{"formula": "C2SiTi", "sg": "P63mc", "case": "-1.5% uniaxial strain parallel to [1-100]", "xc": "DFT (PBE)", "mean transverse strain [%]": 0.427}
{"formula": "tetragonal F2Sn", "case": "+3% uniaxial strain parallel to [001]", "xc": "DFT (PBEsol)", "mean transverse strain [%]": -0.676}
{"formula": "Mo2S3Te", "sg": "P3m1", "case": "-0.5% uniaxial strain parallel to [11-20]", "xc": "rVV10", "mean transverse strain [%]": 0.105}
{"formula": "lithium iron copper oxide (Li2FeCuO4)", "sg": "I-4m2", "case": "-1% uniaxial strain parallel to [001]", "xc": "DFT (PBEsol)", "mean transverse strain [%]": 0.327}
{"formula": "Al3AsP2", "sg": "P3m1", "case": "-0.5% uniaxial strain parallel to [0001]", "xc": "DFT (PBE)", "mean transverse strain [%]": 0.096}
{"formula": "intermetallic Ti7Nb2", "sg": "P-6m2", "case": "+1.6% uniaxial strain parallel to [0001]", "xc": "DFT (PBE)", "mean transverse strain [%]": -0.374}
{"formula": "Cd2AsCl", "sg": "P3m1", "case": "-1% uniaxial strain along [0001]", "xc": "DFT (PBEsol)", "mean transverse strain [%]": 0.172}
{"formula": "HgNPSi", "sg": "P3m1", "case": "-0.75% uniaxial strain parallel to [11-20]", "xc": "DFT (PBE)", "mean transverse strain [%]": 0.177}
{"formula": "intermetallic RuRhAl2", "sg": "P4/mmm", "case": "+1% uniaxial strain parallel to [110]", "xc": "DFT (PBE)", "mean transverse strain [%]": -0.247}
{"formula": "CuGaCr4S8", "sg": "F-43m", "case": "+1% uniaxial strain along [111]", "xc": "DFT (PBE)", "remark": "doubtful", "mean transverse strain [%]": -0.302}
{"formula": "aluminum titanium niobium oxide (AlTiNbO6)", "sg": "P42nm", "case": "+3% uniaxial strain parallel to [110]", "xc": "DFT (PBEsol)", "mean transverse strain [%]": -0.358}
{"formula": "AlB2-type B2Sc", "sg": "P6/mmm", "case": "-1% uniaxial strain parallel to [1-100]", "xc": "DFT (PBEsol)", "mean transverse strain [%]": 0.127}
{"formula": "O9RuSr3TiZr", "sg": "P3m1", "case": "-2.4% uniaxial strain parallel to [0001]", "xc": "DFT (PBEsol)", "mean transverse strain [%]": 0.744}
{"formula": "titanium niobium nitride (Ti2NbN3)", "sg": "P-3m1", "case": "+1.5% uniaxial strain parallel to [0001]", "xc": "DFT (PBE)", "mean transverse strain [%]": -0.459}
{"formula": "intermetallic ScTaPd6", "sg": "P4/mmm", "case": "-3% uniaxial strain parallel to [110]", "xc": "DFT (PBEsol)", "mean transverse strain [%]": 0.838}
{"formula": "α-MnTe", "case": "+0.5% uniaxial strain parallel to [1-100]", "xc": "DFT (PBE)", "mean transverse strain [%]": -0.150}